Calculated properties

DFT (LDA) gives AlP in P42/mnm (on the lattice of AlAs) a computed band gap of 1.57 eV. Experimentally, unstrained AlP (zincblende, F-43m) has a band gap of 2.45 eV (298 K, indirect).
MVS predicts that ordered AgBSe0.5Te1.5 in C2, no. 5 (+3% biaxial strain in the (001) plane, other dimensions held) has a computed band gap of 1.83 eV.